DFT results

Compound; Symmetry; Case; Functional; Remark; Result
CaPdPO6; P312; -; TM; doubtful: the average over energy may be far from the value at the Fermi level itself, and can even change the other way; D(E) averaged from about 0.2 eV below to about 0.2 eV above E_F 0.682 states/eV per atom
PbTi₄C₂Se; P6̄m2, No. 187; in the Zr₄PbC₂Se lattice; PBEsol+DMFT; -; "largest long-lived d-shell local moment in the paramagnetic state 0.141 μB; maximum instantaneous local moment of a d shell 1.580 μB; quasiparticle mass renormalization 1.184"